Calculated properties

anatase TiO2 co-doped with 1 Ga and 1 P on Ti sites per 16 formula units, lowest arrangement found, stress-free, space group P1, the ideal anatase cell's axes a ≤ b by DFT (LDA) (remark: the same calculation in PBEsol on the r2SCAN+rVV10 structure missed its lab check) => ε∞ along a 6.53, ε^∞_bb 6.16, ε^∞_cc 5.74
anatase-type TiO2 containing 1 oxygen vacancy and 2 Ti-site Lu for every 12 formula units, lowest arrangement found, stress-free, space group P1, the ideal anatase cell's axes a ≤ b by PBEsol on r2SCAN+rVV10 geometries (remark: this method missed its lab check) => ε∞ along a 5.84, ε^∞_bb 5.33, ε^∞_cc 5.36
perovskite LaScO3, (001) film at -3% biaxial strain, space group P21/m, pseudocubic axes a ≤ b by PBEsol on r2SCAN+rVV10 geometries (remark: this method missed its lab check) => ε∞ along a 5.17, ε^∞_bb 5.03, ε^∞_cc 5.16
(110)-oriented TiO2/HfO2 superlattice in the rutile structure, 1 and 1 cation planes in turn, stress-free, space group Pm, the ideal rutile cell's axes a ≤ b by DFT (LDA) (remark: the same calculation in PBEsol on the r2SCAN+rVV10 structure missed its lab check) => ε∞ along a 5.49, ε^∞_bb 5.49, ε^∞_cc 6.38
perovskite CaTiO3 with 2 Ga for Ti and 1 O vacancy in 8 formula units, lowest arrangement found, stress-free, space group Pm, pseudocubic axes a ≤ b ≤ c by PBEsol on r2SCAN+rVV10 geometries (remark: this method missed its lab check) => ε∞ along a 5.67, ε^∞_bb 5.63, ε^∞_cc 5.65
perovskite CaTiO3 with 1 Ca for Ti and 1 O vacancy in 8 formula units, lowest arrangement found, stress-free, space group P1, pseudocubic axes a ≤ b ≤ c by DFT (LDA) (remark: the same calculation in PBEsol on the r2SCAN+rVV10 structure missed its lab check) => ε∞ along a 5.43, ε^∞_bb 5.57, ε^∞_cc 5.51
Sr3Hf2O7 in the Ruddlesden-Popper structure, (001) film at 0% biaxial strain, space group Cmc21, the ideal Ruddlesden-Popper cell's axes a ≤ b by DFT (LDA) (remark: the same calculation in PBEsol on the r2SCAN+rVV10 structure missed its lab check) => ε∞ along a 4.24, ε^∞_bb 4.24, ε^∞_cc 4.21
Ca-doped SrZrO3 perovskite (6 Ca replacing Sr per 8 f.u.), one quasi-random cell, stress-free, space group P21/m, pseudocubic axes a ≤ b ≤ c by DFT (LDA) (remark: the same calculation in PBEsol on the r2SCAN+rVV10 structure missed its lab check) => ε∞ along a 4.63, ε^∞_bb 4.69, ε^∞_cc 4.73
perovskite SrHfO3 with 2 Al for Hf and 1 O vacancy in 8 formula units, lowest arrangement found, stress-free, space group Amm2, pseudocubic axes a ≤ b ≤ c by PBEsol on r2SCAN+rVV10 geometries (remark: this method missed its lab check) => ε∞ along a 4.27, ε^∞_bb 4.27, ε^∞_cc 4.27
rutile TiO2 with 2 Al for Ti and 1 O vacancy in 16 formula units, lowest arrangement found, (110) film at +1% biaxial strain, space group Cm, the ideal rutile cell's axes a ≤ b by DFT (LDA) (remark: the same calculation in PBEsol on the r2SCAN+rVV10 structure missed its lab check; the rutile cell can't hold a distortion that may lower it; for one orientation of the dopants) => ε∞ along a 6.27, ε^∞_bb 6.27, ε^∞_cc 7.63
Ba-doped SrTiO3 perovskite (1 Ba replacing Sr per 4 f.u.), (001) film clamped to the lattice of SrMoO3, space group Pmm2, pseudocubic axes a ≤ b by DFT-PBEsol (remark: the same calculation in PBEsol on the r2SCAN+rVV10 structure missed its lab check; for one orientation of the dopants; its symmetry isn't settled) => ε∞ along a 5.91, ε^∞_bb 5.91, ε^∞_cc 6.25
anatase phase of TiO2, (001) film at 0% biaxial strain, space group I41/amd, the ideal anatase cell's axes a ≤ b by DFT-PBEsol (remark: the same calculation in PBEsol on the r2SCAN+rVV10 structure missed its lab check) => ε∞ along a 6.86, ε^∞_bb 6.86, ε^∞_cc 6.28